At the r2SCAN level, NbVMo14 [Cmmm] shows an unsigned quadrupole coupling constant (QCC) of V of 0.833 MHz and a highest ν_NQR(V) of 0.177 MHz.
According to r2SCAN+rVV10, CsLiBeI4 [No. 11] has an unsigned quadrupole coupling constant (QCC) of Li of 0.081 MHz, a highest ν_NQR(Li) of 0.044 MHz, a principal component of the electric field gradient at the beryllium site of 0.148 ×10²¹ V/m², a ηQ(Be) of 0.43, an unsigned quadrupole coupling constant (QCC) of Be of 0.190 MHz and a highest ν_NQR(Be) of 0.098 MHz.
At the r2SCAN level, MgPd2Al2 [No. 127] shows an unsigned quadrupole coupling constant (QCC) of Pd of 78.0 MHz, a highest ν_NQR(Pd) of 21.4 MHz, a principal component of the electric field gradient at the aluminum site of 1.45 ×10²¹ V/m², a ηQ(Al) of 0.67, an unsigned quadrupole coupling constant (QCC) of Al of 5.15 MHz and a highest ν_NQR(Al) of 1.44 MHz.
According to r2SCAN+U, BaCrF4 [I4/mcm] has an unsigned quadrupole coupling constant (QCC) of Cr of 8.15 MHz, a highest ν_NQR(Cr) of 4.12 MHz, a principal component of the electric field gradient at the fluorine site of 5.54 ×10²¹ V/m² and a ηQ(F) of 0.35.
According to r2SCAN, Hf3Ni2Cu3 [P-62m] has an unsigned quadrupole coupling constant (QCC) of Ni of 23.6 MHz, a highest ν_NQR(Ni) of 11.8 MHz, a principal component of the electric field gradient at the copper site of 5.12 ×10²¹ V/m², a ηQ(Cu) of 0.23, an unsigned quadrupole coupling constant (QCC) of Cu of 27.2 MHz and a highest ν_NQR(Cu) of 13.7 MHz.
According to r2SCAN, SrMgPdAg [No. 160] has an unsigned quadrupole coupling constant (QCC) of Mg of 11.5 MHz, a highest ν_NQR(Mg) of 3.44 MHz, a principal component of the electric field gradient at the palladium site of 4.49 ×10²¹ V/m², a ηQ(Pd) of 0.00, an unsigned quadrupole coupling constant (QCC) of Pd of 71.7 MHz and a highest ν_NQR(Pd) of 21.5 MHz.
According to r2SCAN+U, KNaMnSi4O10 [P-1] has an unsigned quadrupole coupling constant (QCC) of Na of 3.86 MHz, a highest ν_NQR(Na) of 2.19 MHz, a principal component of the electric field gradient at the manganese site of 5.84 ×10²¹ V/m², a ηQ(Mn) of 0.73, an unsigned quadrupole coupling constant (QCC) of Mn of 46.6 MHz and a highest ν_NQR(Mn) of 12.9 MHz.
According to r2SCAN, NbVNi [No. 74] has an unsigned quadrupole coupling constant (QCC) of V of 2.37 MHz, a highest ν_NQR(V) of 0.483 MHz, a principal component of the electric field gradient at the nickel site of -2.79 ×10²¹ V/m², a ηQ(Ni) of 0.51, an unsigned quadrupole coupling constant (QCC) of Ni of 10.9 MHz and a highest ν_NQR(Ni) of 5.70 MHz.
According to r2SCAN+U, MnAlF5 [No. 15] has an unsigned quadrupole coupling constant (QCC) of Al of 5.22 MHz and a highest ν_NQR(Al) of 1.42 MHz.
According to r2SCAN, CrPd6Bi [No. 123] has an unsigned quadrupole coupling constant (QCC) of Bi of 26.8 MHz and a highest ν_NQR(Bi) of 4.46 MHz.
At the r2SCAN level, KVTeO6 [No. 163] shows an unsigned quadrupole coupling constant (QCC) of V of 0.248 MHz, a highest ν_NQR(V) of 0.053 MHz, a principal component of the electric field gradient at the tellurium site of 0.87 ×10²¹ V/m², a ηQ(Te) of 0.00, a principal component of the electric field gradient at the oxygen site of 8.06 ×10²¹ V/m² and a ηQ(O) of 0.29.
At the r2SCAN+rVV10 level, RbLuS2 [No. 166] shows an unsigned quadrupole coupling constant (QCC) of Lu of 350 MHz, a highest ν_NQR(Lu) of 75.1 MHz, a principal component of the electric field gradient at the sulfur site of -0.33 ×10²¹ V/m², a ηQ(S) of 0.00, an unsigned quadrupole coupling constant (QCC) of S of 0.562 MHz and a highest ν_NQR(S) of 0.281 MHz.
At the r2SCAN+U+rVV10 level, MgCoBr4 [C2/m] shows an unsigned quadrupole coupling constant (QCC) of Co of 84.2 MHz and a highest ν_NQR(Co) of 18.0 MHz.
According to r2SCAN, SrAlSiH [No. 156] has an unsigned quadrupole coupling constant (QCC) of Al of 6.51 MHz, a highest ν_NQR(Al) of 1.95 MHz, a principal component of the electric field gradient at the silicon site of -1.23 ×10²¹ V/m², a ηQ(Si) of 0.00, a principal component of the electric field gradient at the hydrogen site of 0.44 ×10²¹ V/m² and a ηQ(H) of 0.00.
At the r2SCAN+rVV10 level, KOsCl6 [No. 148] shows an unsigned quadrupole coupling constant (QCC) of Cl of 36.7 MHz and a highest ν_NQR(Cl) of 18.4 MHz.
At the r2SCAN+rVV10 level, KLi2CuI4 [I-42m] shows an unsigned quadrupole coupling constant (QCC) of Li of 0.133 MHz, a highest ν_NQR(Li) of 0.067 MHz, a principal component of the electric field gradient at the copper site of 0.48 ×10²¹ V/m², a ηQ(Cu) of 0.00, an unsigned quadrupole coupling constant (QCC) of Cu of 2.57 MHz and a highest ν_NQR(Cu) of 1.29 MHz.
According to r2SCAN, SrBe2F6 [No. 15] has an unsigned quadrupole coupling constant (QCC) of Be of 0.401 MHz and a highest ν_NQR(Be) of 0.211 MHz.
At the r2SCAN+rVV10 level, SrCaMgAsP [No. 36] shows an unsigned quadrupole coupling constant (QCC) of Ca of 1.91 MHz, a highest ν_NQR(Ca) of 0.405 MHz, a principal component of the electric field gradient at the magnesium site of 0.95 ×10²¹ V/m², a ηQ(Mg) of 0.49, an unsigned quadrupole coupling constant (QCC) of Mg of 4.57 MHz and a highest ν_NQR(Mg) of 1.31 MHz.
According to r2SCAN, HfZr9In2 [P4/mmm] has an unsigned quadrupole coupling constant (QCC) of In of 48.2 MHz and a highest ν_NQR(In) of 8.04 MHz.
According to r2SCAN, NaAg2AsO4 [No. 121] has an unsigned quadrupole coupling constant (QCC) of O of 7.68 MHz and a highest ν_NQR(O) of 2.29 MHz.
According to r2SCAN, Ca2Ni3Zn [P63/mmc] has an unsigned quadrupole coupling constant (QCC) of Ni of 12.6 MHz, a highest ν_NQR(Ni) of 6.33 MHz, a principal component of the electric field gradient at the zinc site of -6.07 ×10²¹ V/m², a ηQ(Zn) of 0.00, an unsigned quadrupole coupling constant (QCC) of Zn of 17.9 MHz and a highest ν_NQR(Zn) of 5.37 MHz.
According to r2SCAN, K2LiBe2F7 [No. 113] has an unsigned quadrupole coupling constant (QCC) of Li of 0.145 MHz, a highest ν_NQR(Li) of 0.072 MHz, a principal component of the electric field gradient at the beryllium site of 0.32 ×10²¹ V/m², a ηQ(Be) of 0.44, an unsigned quadrupole coupling constant (QCC) of Be of 0.410 MHz and a highest ν_NQR(Be) of 0.211 MHz.
At the r2SCAN level, MoRh6Zn [No. 123] shows an unsigned quadrupole coupling constant (QCC) of Zn of 4.14 MHz and a highest ν_NQR(Zn) of 1.24 MHz.
At the r2SCAN level, Cu2Au4AlSn [R-3m] shows an unsigned quadrupole coupling constant (QCC) of Al of 1.46 MHz, a highest ν_NQR(Al) of 0.438 MHz, a principal component of the electric field gradient at the tin site of 6.11 ×10²¹ V/m² and a ηQ(Sn) of 0.00.